DFT results

* α-cristobalite SiO2(101) with 4.9 single silanols per nm², C atom (in C7H12HfNO2; bonded to H, 2 C and Hf; one of 5 alike) of the adsorbed product of the step O-Hf(C5H5)(NMe2)2* + H2O2 → O-Hf(C5H5)(NMe2)(OOH)* + HNMe2 (earlier: HfCp(NMe2)3 binds at O-H and loses NMe2 as HNMe2), coverage 0.61 per nm²: r2SCAN ΔSCF on r2SCAN+rVV10 geometries (remark: not checked against measurements; the product may have lower forms) core-level C 1s binding-energy shift (relative to C bonded to H, 2 C and Hf in gaseous HfCp(NMe2)3) 0.07 eV, initial-state part of the C 1s shift (relative to C bonded to H, 2 C and Hf in gaseous HfCp(NMe2)3) 0.57 eV, final-state (screening) part of the C 1s shift (relative to C bonded to H, 2 C and Hf in gaseous HfCp(NMe2)3) -0.50 eV